Compound, System, Functional, Remark, Minimum interatomic distance between Ti of the adsorbed molecule and O of the inhibitor layer [Å], "Vertical position of the precursor's Ti atom relative to the topmost non-hydrogen atom of the unperturbed layer, positive above [Å]", net molecular charge in the adsorbed state (Bader partitioning) [e]
amorphous SiO2 with 4.1 OH per nm², "TiCl4 adsorbed on a full inhibitor layer of acetic acid (bound by AcOH + OH* → C2H3O2* + H2O; 3.4 per nm²), less one molecule per cell,, 1.45 nm² cell", r²SCAN+rVV10, one patch of a glass that a learned potential made; the slab has a lower form, 2.12, 0.6, -0.07